First-principles data

r²SCAN+rVV10 predicts that LuPd(110) grown on TaN(10-10) [P-6m2] has a work of separation of 2.56 J/m², a shortest distance across of 2.18 Å and a contact potential of -1.96 eV.